With r2SCAN+rVV10, we obtain for the reaction SiH3* → SiH3(g) (desorption of a radical) at a surface C atom on otherwise hydrogen-terminated diamond(111) (a neighbouring C bears H, 0.88 nm² cell) a length of the C-Si bond before it breaks of 1.96 Å.